| formula | space group | system | method | result |
|---|---|---|---|---|
| tetragonal Mg2Al3Si5 | P4/mmm, no. 123 | - | r2SCAN meta-GGA | volume 15.7 Å³ per atom |
| Tc2GaAlSi2 | C2 | - | HSEsol | calculated smallest valence-to-conduction band separation at the same k-point 1.47 eV; calculated SOC-corrected band gap 1.37 eV; calculated density 7.39 g/cm³; formation energy ΔE_cp relative to the most competing phases 86 meV per atom |
| orthorhombic Cr2SiB2 | Cmmm, no. 65 | - | r2SCAN meta-GGA | ΔH_f -0.33 eV atom⁻¹ |
| rhombohedral LaZnON | R3m, no. 160 | - | HSE06 hybrid DFT | magnetization M 0.00 Bohr magnetons per atom |
| hexagonal Ti4TaS5 | P-6m2, no. 187 | - | linear response in r²SCAN | electron-phonon coupling constant λ (r2SCAN) 0.30 |
| orthorhombic CoPt | Pmma, no. 51 | double counting: fixed, bands: r2scan, kelvin: 600 | r²SCAN+DMFT at 600 K with a fixed double counting | change in resistivity ρ on lowering the assumed scattering rate from Γ to Γ/10 19 %; electronic thermal conductivity κ_e in the paramagnetic state at 600 K from DMFT 30.6 W m⁻¹ K⁻¹ |
| Sc3GeTe2 | Immm | spin-orbit: if heavy | the Boltzmann equation for a metal (on r²SCAN's electron-phonon coupling, with PBEsol's spin-orbit correction) | r2SCAN electron-phonon resistivity at room temperature, SOC-corrected where applicable 26.51 uOhm cm; phonon-limited resistivity at room temperature along the most conductive direction (r2SCAN, with any spin-orbit correction) 23.20 uOhm cm; ratio of worst-direction to best-direction resistivity in r2SCAN, after any SOC correction 1.40; electron mean free path λ at room temperature (r2SCAN, with any SOC correction) 8.6 nm; Drude transport lifetime τ_tr at room temperature 15.8 fs; ρ(300 K) for 8 nm × 8 nm wire (r2SCAN, SOC-corrected where applicable) 36.1 uOhm cm |
| orthorhombic Mg2C3 (magnesium sesquicarbide) | Pnnm, no. 58 | - | r²SCAN+rVV10 | modulus of rigidity 49 GPa; elastic modulus 126 GPa |